formula; space group; functional; remark; highest optical phonon frequency at Γ [cm^-1]
Y2SnC; P63/mmc; PET-OMat-S (machine-learned potential); without LO-TO splitting; 456